First-principles data

compound, system, method, remark, mean Bader charge on Li atoms [e], mean Bader charge on Hf atoms [e], mean Bader charge on O atoms [e]
"P42/nmc tetragonal HfO₂, Li on 6.25% of cation sites, compensating O vacancies on 4.69% of O sites", "no applied stress, one SQS realization with cell contents Hf₃₀Li₂O₆₁", r²SCAN+rVV10, "the tetragonal cell is distorted, and is tetragonal only on average", 0.91, 2.73, -1.37